When ordered PbS₀.₅Se₀.₅ (P4/nmm, tetragonal) (uniaxial strain ∥ [001]: -0.8%) is calculated with r²SCAN, the mean atomic volume is 27.9 A^3/atom. When HgGaSSe (R3m, rhombohedral) is calculated with r²SCAN+D3(BJ), the density of electronic states g(E) within roughly 0.2 eV on either side of the Fermi level is 0.544 states/eV per atom. We ran Tersoff (force field) on SiO2 (C2/c) (+1.6% biaxial strain in the (010) plane) and found that its elastic strain energy is 3.038 meV per atom and its average in-plane stress (tensile positive) is 1.906 GPa. When TiPdTe2S2 (P2/m) is calculated with r²SCAN, the calculated band gap is 0.00 eV. When AgCuAl (Imm2, orthorhombic) is calculated with MACE-MPA-0 (machine-learned potential) (remark: doubtful), the polycrystalline shear modulus in the Voigt-Reuss-Hill approximation is 22.52 GPa, the E_VRH is 62.76 GPa, the C11 is 99.11 GPa, the C12 is 96.22 GPa, the C13 is 94.19 GPa and the C33 is 128.7 GPa. When MoSeTe (P-6m2) is calculated with PBEsol (remark: doubtful), the harmonic mean of the directional hole effective masses is 0.925 m_e. When TlGaPAs (Pmm2, orthorhombic) is calculated with PET-MAD-S 1.6 (machine-learned potential), the minimum optical phonon frequency ω_min at the Γ point (imaginary modes negative) is 51.35 cm⁻¹. When ordered LiTa₀.₅Nb₀.₅O₃ (P4/mmm, tetragonal) is calculated with PBE (remark: doubtful: it includes the strain energy of another functional's geometry), the enthalpy of formation is -2.52 eV/atom. When Sc₂Zr₃Al₃ (Amm2, orthorhombic) is calculated with PBE, the density of electronic states g(E) within roughly 0.2 eV on either side of the Fermi level is 0.876 states/eV per atom. When ordered Sn₀.₅Ge₀.₅ (P6₃mc, hexagonal) (at 1.5 GPa) is calculated with PBE, the calculated band gap is 0.00 eV. When Ge6SiC5 (Cm) (at 12 GPa) is calculated with PBEsol, the mean atomic volume is 12.2 A^3/atom. When InGaAs2 (P-4m2) (on the lattice of InGaP2) is calculated with PBE, the C33 is 121.9 GPa, the C44 is 41.45 GPa, the Poisson's ratio (Hill) is 0.345, the aggregate compressional wave velocity V_P is 4.781 km/s, the polycrystalline shear wave velocity is 2.323 km/s and the Debye temperature from elastic constants is 271.2 K.